Simulation summary

formula & theory & d(Al–F) at the transition state for the bond being cleaved [Å] & magnitude of the imaginary vibrational wavenumber at the saddle point, slab kept rigid [cm⁻¹] & q$_{Bader}$(ads) at the TS [e] & ZPE difference between transition state and initial state [eV] \\
\hline
the reaction Al(N(CH3)2)2F* → Al(N(CH3)2)2* + F* on Al-terminated D023-ZrAl3(110) & rev-vdW-DF2 & 3.25 & 68 & -1.61 & -0.02 \\